{"compound": "Y2In", "space_group": "P63/mmc", "method": "r²SCAN+rVV10", "density [g/cm³]": 5.76, "energy above competing phases [meV/atom]": -4, "cohesive energy [eV/atom]": 4.28, "states at Fermi level [per eV per atom]": 0.82}
{"compound": "K2Pb2Ge2O7", "space_group": "P-3", "method": "r2SCAN meta-GGA", "density [g/cm³]": 5.43, "energy above competing phases [meV/atom]": -42, "cohesive energy [eV/atom]": 4.45}
{"compound": "α-silver orthovanadate", "method": "r2SCAN meta-GGA", "density [g/cm³]": 6.30, "energy above competing phases [meV/atom]": -49, "cohesive energy [eV/atom]": 4.33}
{"compound": "Sb4Se3S3", "space_group": "P21/m", "method": "r²SCAN+rVV10", "density [g/cm³]": 5.16, "energy above competing phases [meV/atom]": 1, "cohesive energy [eV/atom]": 3.15}
{"compound": "KMgBO3", "space_group": "P2_13", "method": "r2SCAN meta-GGA", "density [g/cm³]": 2.57, "energy above competing phases [meV/atom]": 1, "cohesive energy [eV/atom]": 5.51, "lab value": "density = 2.543 g/cm³ (powder, X-ray density, X-ray diffraction)"}
{"compound": "Sr3Cu2Si3", "space_group": "Amm2", "method": "r2SCAN meta-GGA", "density [g/cm³]": 3.79, "energy above competing phases [meV/atom]": 142, "cohesive energy [eV/atom]": 3.71, "states at Fermi level [per eV per atom]": 0.42}
{"compound": "ScHfSb", "space_group": "P4/nmm", "method": "r2SCAN meta-GGA", "density [g/cm³]": 8.36, "energy above competing phases [meV/atom]": 20, "states at Fermi level [per eV per atom]": 0.82}
{"compound": "Be5Te3Se2", "space_group": "C2", "method": "r²SCAN+rVV10", "density [g/cm³]": 4.83, "energy above competing phases [meV/atom]": 27, "cohesive energy [eV/atom]": 3.86}
{"compound": "NaLa(SO4)2", "space_group": "P-1", "method": "r²SCAN+rVV10", "density [g/cm³]": 3.98, "energy above competing phases [meV/atom]": -42, "cohesive energy [eV/atom]": 5.17}
{"compound": "La4Cu", "space_group": "I4/m", "method": "DFT (PBEsol)", "density [g/cm³]": 6.95, "energy above competing phases [meV/atom]": 22, "states at Fermi level [per eV per atom]": 1.36}
{"compound": "SrSb4O11", "space_group": "P6322", "method": "r2SCAN meta-GGA", "density [g/cm³]": 6.01, "energy above competing phases [meV/atom]": 41, "cohesive energy [eV/atom]": 4.45}
{"compound": "CuP2", "space_group": "P21/c", "method": "r2SCAN meta-GGA", "density [g/cm³]": 4.35, "energy above competing phases [meV/atom]": -23, "cohesive energy [eV/atom]": 3.73, "lab value": "density = 4.2 g/cm³ (CuP2 type, 298 K)"}
{"compound": "LaPd7Cu5", "space_group": "Imm2", "method": "r2SCAN meta-GGA", "density [g/cm³]": 10.28, "energy above competing phases [meV/atom]": 1, "cohesive energy [eV/atom]": 4.35, "states at Fermi level [per eV per atom]": 0.28}
{"compound": "K3Ag(SCN)4", "space_group": "P2_1/c", "method": "r2SCAN meta-GGA", "density [g/cm³]": 2.17, "energy above competing phases [meV/atom]": 108, "cohesive energy [eV/atom]": 4.52}
{"compound": "AgZn2O(BO3)", "space_group": "P2_1/c", "method": "r2SCAN meta-GGA", "density [g/cm³]": 4.72, "energy above competing phases [meV/atom]": 78, "cohesive energy [eV/atom]": 4.52}
{"compound": "Ga2Te3 (gallium(III) telluride)", "space_group": "Cc", "method": "r²SCAN+rVV10", "density [g/cm³]": 5.56, "energy above competing phases [meV/atom]": -4, "cohesive energy [eV/atom]": 3.10, "lab value": "Ga2Te3 (F-43m): cohesive energy = 3.04 eV per atom (heats of formation); Ga2Te3 (α, F-43m): density = 5.57 g/cm³ (300 K)"}
{"compound": "Ho5Pt2Bi", "space_group": "I4/mcm", "method": "r²SCAN+rVV10", "density [g/cm³]": 11.80, "energy above competing phases [meV/atom]": 7, "states at Fermi level [per eV per atom]": 0.72}
{"compound": "Y4GeTe3", "space_group": "Cmmm", "method": "r²SCAN+rVV10", "density [g/cm³]": 5.95, "energy above competing phases [meV/atom]": 3, "cohesive energy [eV/atom]": 5.15, "states at Fermi level [per eV per atom]": 0.37}
{"compound": "1T-MoS2", "space_group": "P-3m1", "method": "vdW-DF3-opt2", "density [g/cm³]": 5.08, "energy above competing phases [meV/atom]": 269, "states at Fermi level [per eV per atom]": 0.44, "lab value": "MoS2 (molybdenite, P63/mmc): density = 5.06 g/cm³"}
{"compound": "HfTi2N2", "space_group": "Immm", "method": "r²SCAN+rVV10", "density [g/cm³]": 8.22, "energy above competing phases [meV/atom]": -14, "cohesive energy [eV/atom]": 6.96, "states at Fermi level [per eV per atom]": 0.40}
{"compound": "chalcopyrite zinc tin arsenide", "method": "r²SCAN+rVV10", "density [g/cm³]": 5.55, "energy above competing phases [meV/atom]": -98, "cohesive energy [eV/atom]": 3.07, "lab value": "density = 5.53 g/cm³ (298 K, pycnometry)"}
{"compound": "SrHgAl", "space_group": "Pnma", "method": "r2SCAN meta-GGA", "density [g/cm³]": 6.71, "energy above competing phases [meV/atom]": 28, "cohesive energy [eV/atom]": 2.38, "states at Fermi level [per eV per atom]": 0.56}
{"compound": "Mg2Ga5", "space_group": "I4/mmm", "method": "r2SCAN meta-GGA", "density [g/cm³]": 5.09, "energy above competing phases [meV/atom]": -10, "cohesive energy [eV/atom]": 2.65, "states at Fermi level [per eV per atom]": 0.23}
{"compound": "Ac5Sb4Te", "space_group": "Immm", "method": "r²SCAN+rVV10", "density [g/cm³]": 7.55, "energy above competing phases [meV/atom]": 2, "cohesive energy [eV/atom]": 4.88, "states at Fermi level [per eV per atom]": 0.26}
{"compound": "Ca2PrZn", "space_group": "I4/mmm", "method": "r²SCAN+rVV10", "density [g/cm³]": 3.65, "energy above competing phases [meV/atom]": 12, "states at Fermi level [per eV per atom]": 0.69}
{"compound": "Sc2Hf2N3", "space_group": "C2/m", "method": "r2SCAN meta-GGA", "density [g/cm³]": 8.77, "energy above competing phases [meV/atom]": 71, "cohesive energy [eV/atom]": 6.82, "states at Fermi level [per eV per atom]": 0.28}
{"compound": "Mg3HgTe4", "space_group": "P-43m", "method": "r2SCAN meta-GGA", "density [g/cm³]": 4.76, "energy above competing phases [meV/atom]": 9, "cohesive energy [eV/atom]": 2.67}
{"compound": "Hf3Si2", "space_group": "P4/mbm", "method": "optB86b-vdW", "density [g/cm³]": 11.01, "energy above competing phases [meV/atom]": -23, "states at Fermi level [per eV per atom]": 0.72, "lab value": "density = 10.92 g/cm³ (U3Si2 type)"}
{"compound": "ScTiVO4", "space_group": "P4_1", "method": "r²SCAN+U", "density [g/cm³]": 4.23}
{"compound": "CdBeS2", "space_group": "Pna2_1", "method": "r²SCAN+rVV10", "density [g/cm³]": 4.07, "energy above competing phases [meV/atom]": 24, "cohesive energy [eV/atom]": 3.82}
{"compound": "Ti4GaC3 MAX phase", "method": "r2SCAN meta-GGA", "density [g/cm³]": 5.18, "energy above competing phases [meV/atom]": -3, "cohesive energy [eV/atom]": 6.49, "states at Fermi level [per eV per atom]": 0.22}
{"compound": "Fe5SiO8", "space_group": "R3m", "method": "r²SCAN+U", "density [g/cm³]": 4.97, "energy above competing phases [meV/atom]": 35}